## SnSi5C6 in P3m1, +1.5% uniaxial strain along [11-20]
GFN1-xTB (tight binding) results
reciprocal of the direction-averaged inverse hole effective mass: 1.163 m_e
strain energy: 2.772 meV/atom
uniaxial normal stress (compression negative): 5.075 GPa

## B₄N₃Sb in Pmm2, #25
PBE+D3(BJ) results
formation energy per atom: 0.12 eV atom⁻¹

## Pb2CGe in P3m1
GGA-PBE results
stiffness matrix element C44: 18.69 GPa
Poisson's ratio ν_H in the Hill approximation: 0.321
polycrystalline longitudinal sound velocity: 3.074 km s⁻¹
S-wave velocity of the polycrystalline material: 1.579 km s⁻¹
Debye temperature Θ_D from the average sound velocity: 176.7 K

## ordered K₀.₅Na₀.₅Br in P-3m1, #164
PET-OMAD-S (machine-learned potential) results
atomic volume: 30.4 A^3/atom

## NiBrI, atomically thin sheet, same cell size and shape as NiClI
GGA-PBE results
highest spin magnetic moment among all atomic sites: 1.290 Bohr magnetons

## BaHfTi₂O₇ in Imma, #74, at 8 GPa
r²SCAN results
remark: doubtful: the result may have an error that comes from the set-up or the analysis
average electron effective mass: 0.93 m_e

## W4Hf3Si5 in Cm, +1.5% biaxial strain in the (001) plane
optB88-vdW results
atomic volume: 17.1 A^3/atom

## B2 NiMn in Pm-3m, -4.5% uniaxial strain along [111], other dimensions held
GGA-PBEsol results
calculated electronic band gap: 0.00 eV
experimental value: unstrained NiMn (L1_0, P4/mmm): band gap = 0 eV (a metal, no gap)

## ordered BiSbSe₀.₅Te₂.₅ in R3m, #160, (0001) plane strained biaxially by -2.25%
MACE-MPA-0+D3(BJ) (machine-learned potential) results
strain energy: 5.971 meV/atom
average in-plane stress (σ_xx + σ_yy)/2 (tensile > 0): -1.366 GPa

## BaSr₂Ti₂SnO₉ in P3m1, #156, under biaxial strain of +3% in the (11-20) plane, other dimensions fixed
PET-OMat-S (machine-learned potential) results
strain energy: 19.16 meV/atom
average in-plane stress (σ_xx + σ_yy)/2 (tensile > 0): 6.888 GPa

## ordered Zr₁.₅Ti₁.₅Hg in R32, #155
GGA-PBEsol results
electronic DOS in a window of about ±0.2 eV centered on the Fermi energy: 0.712 states/eV per atom

## ordered Sn₀.₂₅Si₀.₇₅C in P-43m, #215, uniaxial strain ε = +0.8% along [111]
LDA results
lattice parameter a: 4.501 angstrom
ρ_calc: 4.573 g/cm^3
nearest-neighbor distance averaged over all atoms: 1.927 angstrom
minimum first-shell distance around Sn: 2.091 angstrom
longest Sn–X distance (X = first-shell neighbor): 2.097 angstrom
mean ε_trans: -0.106 %

## cubic barium titanate in Pm-3m, #221, +2.25% shear, axes [110] and [001]
GGA-PBEsol results
nearest-neighbor distance averaged over all atoms: 2.152 angstrom
minimum first-shell distance around O: 1.991 angstrom
longest O–X distance (X = first-shell neighbor): 1.991 angstrom

## Ir2Si in P63/mmc, at 5 GPa
r²SCAN results
remark: without LO-TO splitting
ω_max(Γ): 371 cm-1

## ZrPbSi₂O₈ in Pmmm, #47, at 5 GPa
GGA-PBE results
longest Pb–X distance (X = first-shell neighbor): 2.126 angstrom
volume strain ε_V: -2.611 %

## manganese(III) sulfide (Mn₂S₃) in R-3c, #167
LDA (VWN) results
electronic DOS in a window of about ±0.2 eV centered on the Fermi energy: 0.644 states/eV per atom
highest spin magnetic moment among all atomic sites: 1.931 Bohr magnetons